{"compound": "non-crystalline Al–Sr–Si–O–N (26.9 at.% Al, 13 at.% Sr, 6.5 at.% Si, 28.4 at.% O and 25.2 at.% N)", "method": "r²SCAN", "remark": "a learned potential made the glass", "static k value": 10.761}
{"compound": "non-crystalline Al–Ba–Sr–Ca–O–N (27.7 at.% Al, 8.9 at.% Ba, 7 at.% Sr, 3.3 at.% Ca, 37.7 at.% O and 15.4 at.% N)", "method": "r²SCAN", "remark": "a learned potential made the glass", "static k value": 12.320}
{"compound": "non-crystalline Al–Y–O (24.4 at.% Al, 15.6 at.% Y and 60 at.% O)", "method": "r²SCAN", "remark": "a learned potential made the glass", "static k value": 13.292}
{"compound": "amorphous Al53La47 oxide", "method": "r²SCAN", "remark": "a learned potential made the glass", "static k value": 15.119}
{"compound": "non-crystalline In–Sn–O (18.2 at.% In, 18.2 at.% Sn and 63.6 at.% O)", "method": "r²SCAN", "remark": "a learned potential made the glass", "static k value": 16.025}
{"compound": "non-crystalline La–Hf–O (19.4 at.% La, 17.2 at.% Hf and 63.4 at.% O)", "method": "r²SCAN", "remark": "a learned potential made the glass", "static k value": 20.699}
{"compound": "non-crystalline Ti–Bi–Si–Te–O (5.1 at.% Ti, 3 at.% Bi, 1.7 at.% Si, 24 at.% Te and 66.2 at.% O)", "method": "r²SCAN", "remark": "a learned potential made the glass", "static k value": 22.619}
{"compound": "non-crystalline Si–Al–O–N (34.2 at.% Si, 7.5 at.% Al, 15.1 at.% O and 43.1 at.% N)", "method": "r²SCAN", "remark": "a learned potential made the glass", "static k value": 7.688}
{"compound": "amorphous As48Se52", "method": "r²SCAN", "remark": "a learned potential made the glass", "static k value": 11.878}
{"compound": "amorphous In56W17Al15Si12 oxide", "method": "r²SCAN", "remark": "a learned potential made the glass", "static k value": 11.940}
{"compound": "amorphous Ta82Zr12Ti6 oxide", "method": "r²SCAN", "remark": "a learned potential made the glass", "static k value": 17.672}
{"compound": "non-crystalline Ta–Si–Zn–O (24.1 at.% Ta, 3.6 at.% Si, 2.4 at.% Zn and 69.9 at.% O)", "method": "r²SCAN", "remark": "a learned potential made the glass", "static k value": 17.185}
{"compound": "amorphous Ta72Si17Ba11 oxide", "method": "r²SCAN", "remark": "a learned potential made the glass", "static k value": 13.988}
{"compound": "non-crystalline In–Zn–Si–Al–O (20.7 at.% In, 12.4 at.% Zn, 5.4 at.% Si, 2.9 at.% Al and 58.6 at.% O)", "method": "r²SCAN", "remark": "a learned potential made the glass", "static k value": 13.525}
{"compound": "non-crystalline SiC:H (43 at.% Si, 36 at.% C and 21 at.% H, ρ = 2.448 g/cm³)", "method": "r²SCAN", "remark": "a learned potential made the glass", "static k value": 10.705}
{"compound": "amorphous Sb45Ge18S31Se6", "method": "r²SCAN", "remark": "a learned potential made the glass", "static k value": 26.104}
{"compound": "amorphous Si57Al38B5 oxide", "method": "r²SCAN", "remark": "a learned potential made the glass", "static k value": 4.746}
{"compound": "non-crystalline Si:H (54 at.% Si and 46 at.% H, ρ = 1.704 g/cm³)", "method": "r²SCAN", "remark": "a learned potential made the glass", "static k value": 8.792}
{"compound": "amorphous Si91Al9 oxynitride with 84% N", "method": "r²SCAN", "remark": "a learned potential made the glass", "static k value": 8.090}
{"compound": "non-crystalline Al–B–O (30.8 at.% Al, 9.2 at.% B and 60 at.% O)", "method": "r²SCAN", "remark": "a learned potential made the glass", "static k value": 6.888}
{"compound": "non-crystalline Si–Ge–O (25.7 at.% Si, 7.7 at.% Ge and 66.7 at.% O)", "method": "r²SCAN", "remark": "a learned potential made the glass", "static k value": 4.176}
{"compound": "non-crystalline Si–Al–Zr–O–N (30.9 at.% Si, 7.5 at.% Al, 3.3 at.% Zr, 15.1 at.% O and 43.1 at.% N)", "method": "r²SCAN", "remark": "a learned potential made the glass", "static k value": 9.095}
{"compound": "non-crystalline GeTeSe (atomic ratio Ge:Te:Se = 22:38:40)", "method": "r²SCAN", "remark": "a learned potential made the glass", "static k value": 13.469}
{"compound": "non-crystalline Hf–Y–O (29.4 at.% Hf, 4.8 at.% Y and 65.9 at.% O)", "method": "r²SCAN", "remark": "a learned potential made the glass", "static k value": 20.511}
{"compound": "non-crystalline Si–Mg–O–N (25.6 at.% Si, 19.3 at.% Mg, 24.2 at.% O and 30.8 at.% N)", "method": "r²SCAN", "remark": "a learned potential made the glass", "static k value": 8.637}
{"compound": "non-crystalline Si–Al–O–N (32.9 at.% Si, 8.7 at.% Al, 17.5 at.% O and 40.9 at.% N)", "method": "r²SCAN", "remark": "a learned potential made the glass", "static k value": 7.923}
{"compound": "non-crystalline Si–Mg–Ti–O (21.5 at.% Si, 14.9 at.% Mg, 1.9 at.% Ti and 61.7 at.% O)", "method": "r²SCAN", "remark": "a learned potential made the glass", "static k value": 7.312}
{"compound": "non-crystalline B–Si–O–N (19.5 at.% B, 19.5 at.% Si, 47 at.% O and 14 at.% N)", "method": "r²SCAN", "remark": "a learned potential made the glass", "static k value": 4.310}
{"compound": "non-crystalline Sn–Zn–O (27.8 at.% Sn, 8.3 at.% Zn and 63.9 at.% O)", "method": "r²SCAN", "remark": "a learned potential made the glass", "static k value": 14.679}
{"compound": "non-crystalline Si–Al–Sr–Ti–O (18.3 at.% Si, 6.6 at.% Al, 6.6 at.% Sr, 5.1 at.% Ti and 63.4 at.% O)", "method": "r²SCAN", "remark": "a learned potential made the glass", "static k value": 7.546}
{"compound": "non-crystalline Nb–Si–Ti–O (16.2 at.% Nb, 7.4 at.% Si, 7 at.% Ti and 69.4 at.% O)", "method": "r²SCAN", "remark": "a learned potential made the glass", "static k value": 17.539}
{"compound": "amorphous Al38Si36B26 oxide", "method": "r²SCAN", "remark": "a learned potential made the glass", "static k value": 4.899}